DFT results

- reaction Ni(EtCp)* → Ni* + (EtCp)* on Al/Ni-terminated NiAl(110): rev-vdW-DF2 Ni-C bond length in the transition state (breaking bond) 2.95 Å, abs(ν$_{imag}$) at the TS, rigid slab 61 cm⁻¹, net Bader charge on the adsorbate in the activated complex -1.16 e, ΔZPE‡ (forward) -0.09 eV